First-principles data

r²SCAN+rVV10 gives one NO molecule on H-terminated porous monolayer h-BN (free-standing, ten-atom two-fused-ring pore, 8 rim atoms with one H each) (the relaxed defect's two sides differ, and one is called the upper, at the transition state for passing through) a N–O bond length of the molecule of 1.161 Å, a pore expansion ⟨Δr∥⟩ (mean in-plane displacement of the nearest atoms, positive away from the guest) of 0.09 Å, a maximum displacement magnitude u_max among sheet atoms of 0.97 Å, a sheet distortion energy ΔE_dist of 0.11 eV and a total spin moment Ms of 1 μ_B.
rev-vdW-DF2 predicts that the dissociation of adsorbed Si3H8 into adsorbed SiH3SiH2SiH2 and H on the Br-covered, Si-terminated NbSi2(10-12) surface (6.5 Br nm⁻²) (1.53 nm² cell) (remark: this method missed its lab check on clean surfaces' barriers; the surface itself rearranges; an adsorbed state may be short-lived; the layer rearranges into a higher form than its reference, and a lower one may exist; the barrier may be far too high, as the top wasn't joined to the reactant; getting through the layer probably has a higher barrier; no saddle, as the path falls straight to the products) has a barrier along the proposed path, relative to the adsorbed reactant of 0.42 eV and a highest energy on the proposed pathway, referenced to products adsorbed on separate slabs of 0.65 eV.
B3LYP-D4/C-PCM predicts that the second intermediate in the aqueous cleavage of the Si-O bond of SiF3-OTi(OH)3 (a cluster model of a silicate of Ti) by HF2⁻ (3 further explicit waters, etchant at 1 mol/L, associative path; at this point: adduct) has an internuclear distance of the scissile Si–O bond to the leaving group of 1.777 Å.
harmonic transition-state theory on r²SCAN+rVV10//rev-vdW-DF2 gives the dissociation of IrO(chd)* into IrO* and chd* on Ir(111) (chd: 1,3-cyclohexadiene) (remark: the same calculation in rev-vdW-DF2 missed its lab check on barriers; an adsorbate's ring lies on the surface, and has nearly left its metal) a log10 of the forward rate coefficient in s⁻¹ at 200 °C of -4.3, a log10 of the forward rate coefficient in s⁻¹ at 300 °C of -1.4 and a log10 of the forward rate coefficient in s⁻¹ at 400 °C of 0.6.
DFT-HSE06 predicts that the H_{i}–As_{Ga} center in GaAs (charge 0, spin 1/2, about C3v symmetry, nucleus: H with 1 As at 1.56 Å, part of the defect, 2.83 Å from the atom with the most spin) (remark: this charge is never the stable one) has a ¹H A-tensor principal component of least magnitude of -7.15 MHz, a middle principal ¹H HFC value by magnitude of -9.16 MHz and a ¹H principal hyperfine coupling constant (largest in magnitude) of -9.16 MHz.
DFT-r2SCAN predicts that Li_{Al} in corundum (Al2O3) (net spin 2 μB at charge +2 and 1 μB at charge +1) (remark: the spin is unsure; one charge would lose its carrier to a band) has a total mass-weighted distortion ΔQ (+2/+1) of 0.85 amu^½ Å and a largest atomic displacement between the +2 and +1 charge states of 0.09 Å.
rev-vdW-DF2 predicts that HI* → H* + I* on CH2CHCH2-precovered Ru(0001) (2.9 CH2CHCH2/nm²) (1.02 nm² cell) has a length of the breaking I-H bond in the transition state of 1.84 Å, a magnitude of the imaginary vibrational wavenumber at the saddle point, slab kept rigid of 574 cm⁻¹, a net Bader charge on the adsorbate in the activated complex of -0.07 e and a zero-point energy correction to the forward activation energy of -0.03 eV.
r²SCAN-D4/SMD//B3LYP-D4 predicts that the aqueous cleavage of the Si-O bond of Si(OSiH3)(OH)F-OSiH3 (a cluster model of SiO2) by H3PO4 with H3O⁺ (3 further explicit waters, etchant at 1 mol/L, its parts already together, associative path) (remark: this method missed its lab check) has a Gibbs free energy of association of the separated reactants into the reactant complex at 25 °C of 33.4 kJ/mol, a G_rel of the 1st TS (forming Si–O bond, 25 °C, zero at separated reactants) of 50.8 kJ/mol, a relative Gibbs energy of intermediate 1 (adduct, 25 °C, separated reactants = 0) of 43.3 kJ/mol, a free energy of the hydrogen-transfer transition state TS2 with respect to the isolated reactants at 25 °C of 62.8 kJ/mol, a Gibbs free energy of the second intermediate (adduct) relative to the separated reactants at 25 °C of 66.6 kJ/mol and a relative free energy of the product complex (PC) at 25 °C, with the sum of the isolated reactants set to zero of 36.9 kJ/mol.
DFT-r2SCAN gives Ag diffusion along the bcc Mo Σ3[1-10](112) STGB (remark: this method missed its lab check) a substitutional Ag energy relative to the most stable Ag site there of 0.00 eV and an energy of the Ag_Mo–v_Mo pair above the most favourable Ag configuration there of 2.29 eV.
DFT-HSE06 gives Zn_{i} in Al2SbAs [P-4m2] (an ordered alloy) a nearest-neighbor Zn-As distance (charge state +2) of 2.56 Å, a nearest-neighbor Zn-Al distance (charge state +1) of 2.74 Å and a nearest-neighbor Zn-Al distance (charge state 0) of 2.71 Å.
DFT-r2SCAN gives an O atom (bonded to 3 In and 1 Zn at 2.03 to 2.22 Å) in amorphous phase of In-Ga-Zn-O with 3:1:1 cation stoichiometry (defect-free, quenched sample 8) (remark: such values missed their lab check; a learned potential made the glass) a ¹⁷O quadrupole coupling constant (C_Q) of 2.31 MHz and an electric field gradient asymmetry parameter of 0.71.
DFT-HSE06 predicts that the V_{O}–S_{O} center in monoclinic Ga2O3 (on the O site with 3 Ga neighbours at a mean 1.91 Å and the O site with 3 Ga neighbours at a mean 1.91 Å, net spin 0 μB at charge +2 and 1 μB at charge +1, in a metastable form at charge +2) (remark: one charge is never the lowest (negative U); the host also self-traps holes; such energies were too low in their lab check) has a vertical emission energy for radiative capture of a hole by the defect in charge state +1 of 1.82 eV.